First-principles data

[PBEsol] CuAu-type NaBi, (110) face, 7.2 Å film: density of states within about 0.2 eV of the Fermi energy = 0.897 states/eV per atom
[LDA] VSb₂ (space group I4/mcm, #140): density of states within about 0.2 eV of the Fermi energy = 0.850 states/eV per atom
[PBE] face-centered cubic Ir, (110) face, 5.5 Å film: density of states within about 0.2 eV of the Fermi energy = 1.846 states/eV per atom
[LDA] FeB-type HfSi (space group Pnma, #62): density of states within about 0.2 eV of the Fermi energy = 0.226 states/eV per atom
[vdW-DF-C09] Cu₂ZrP₂ (space group P3̄m1, #164), (0001) face, 18.2 Å film: density of states within about 0.2 eV of the Fermi energy = 0.163 states/eV per atom
[r2SCAN] Al₂MnCu (space group P4/mmm, #123), (110) face, 5.9 Å film: density of states within about 0.2 eV of the Fermi energy = 0.471 states/eV per atom, near-EF spin polarization = -51.74 %, largest local magnetic moment (spin contribution) = 3.414 Bohr magnetons
[vdW-DF-cx] rutile VO₂: density of states within about 0.2 eV of the Fermi energy = 0.492 states/eV per atom, near-EF spin polarization = 86.92 %, largest local magnetic moment (spin contribution) = 0.993 Bohr magnetons
[PBEsol] Hf5ZrN6 (space group C2/m), (100) surface, 14.5 Å film: density of states within about 0.2 eV of the Fermi energy = 0.359 states/eV per atom